crystal; method; remark; adatom migration barrier for hopping in the most favourable direction [eV]; energy barrier for the exchange mechanism with a surface atom [eV]
lone Au adatom on 3% biaxially compressed Cu(100); r2SCAN+rVV10; not checked against measurements; 0.542; 1.099